Computed values

Q: What does DFT (PBEsol) give for Br substituting for Te in rock-salt PbTe in Fm-3m (1 in 16)?
A: The theoretical largest energy gap near the Fermi level is 0.281 eV and the theoretical electronic gap between occupied and empty levels is 0.000 eV.
As measured, undoped PbTe (Fm-3m) has a band gap of 0.29 eV (bulk).

Q: What does DFT (PBEsol) give for the (010) Bi₃SbSe₃Te₃ surface in Cm (4.2 Å film)?
A: The surface energy σ is 0.3 J/m^2.

Q: What does DFT (r2SCAN) give for the (110) Co₂Cu₂Al surface in Imm2 (4.1 Å film)?
A: The density of states N(E) averaged over approximately EF ± 0.2 eV is 0.532 states/eV per atom, the spin polarisation in the vicinity of the Fermi level is -32.05 % and the maximum site-projected spin moment is 1.945 Bohr magnetons.

Q: What does PET-MAD-S 1.6 (machine-learned potential) give for K₄AgAuSb₂ in C2/m?
A: The Voigt–Reuss–Hill shear modulus is 6.58 GPa, the Young's modulus (Voigt–Reuss–Hill average) is 17.43 GPa, the maximum zone-centre phonon frequency ω_max of the modelled cell is 185.9 cm^-1, the Poisson's ratio from the Hill-averaged bulk and shear moduli is 0.325, the polycrystalline longitudinal elastic wave velocity vl is 2.427 km/s and the shear sound speed (polycrystalline) is 1.237 km/s.

Q: What does DFT (PBEsol) give for the (010) surface of PdNiGeSi in Pmc21 (11.9 Å film)?
A: The work function φ is 4.3 eV.

Q: What does DFT (PBEsol) give for the (010) ordered In₀.₂₅Al₀.₇₅N surface in Cm (8.0 Å film)?
A: The average nearest-neighbor distance is 1.880 Å, the height difference between the highest and lowest nuclei in the film is 6.793 Å and the shortest interatomic distance d_min is 1.797 Å.

Task: estimate the DFT (PBEsol) result for a sheet of HfSn₃Te₆S₂.
Answer: density of states N(E) averaged over approximately EF ± 0.4 eV 0.336 states/eV per atom

Q: What does DFT (r2SCAN) give for the (001) Cs₂Se surface in Pnma (5.3 Å film)?
A: The surface energy σ is 0.1 J/m^2.

Q: What does DFT (PBEsol) give for AlIn3 in I4/mmm?
A: The product of resistivity and electron mean free path in the ab plane is 6.494 10⁻¹⁶ Ω m² and the bulk resistivity × MFP, c direction is 6.789 10⁻¹⁶ Ω m².

Task: estimate the DFT (PBEsol) result for ordered In₀.₇₅Ga₀.₂₅As₀.₂₅P₀.₇₅ in Pm.
Answer: density ρ 4.894 g cm⁻³, average nearest-neighbor distance 2.468 Å, a-axis lattice constant 7.130 Å, lattice constant b 4.110 Å, c 7.147 Å and conventional unit cell angle β 109.5 deg

Q: What does Buckingham (force field) give for the (001) surface of TiO2 in Pnma (9.0 Å film)?
A: The surface energy σ is 0.7 J/m^2.
In experiments on TiO2 (rutile, P42/mnm), the mean surface energy is 2.2 J/m² (calorimetry).

Q: What does DFT (PBE) give for the (110) YAlSi surface in Cmcm (14.9 Å film)?
A: The average nearest-neighbor distance is 2.725 Å, the height difference between the highest and lowest nuclei in the film is 14.19 Å and the shortest interatomic distance d_min is 2.610 Å.

Task: estimate the DFT (PBEsol) result for GaSb in P4/mmm.
Answer: density of states N(E) averaged over approximately EF ± 0.2 eV 0.414 states/eV per atom

Task: estimate the DFT (PBEsol) result for the (100) matlockite-type BaFCl surface (4.3 Å film).
Answer: surface energy σ 0.4 J/m^2

Task: estimate the DFT (PBEsol) result for Fe₆PtNi in P-6m2 (remark: doubtful: it relaxed to a cell whose proportions differ from the given one's by over 8%).
Answer: density of states N(E) averaged over approximately EF ± 0.4 eV 1.574 states/eV per atom, spin polarisation in the vicinity of the Fermi level 38.63 % and maximum site-projected spin moment 1.227 Bohr magnetons

Q: What does DFT (LDA) give for Ti₂NbMoSi₈ in C222 (remark: doubtful: it includes the strain energy of another functional's geometry)?
A: The formation energy referenced to the F222 phases of TiMoSi₄ and TiNbSi₄ is 2.967 meV per atom.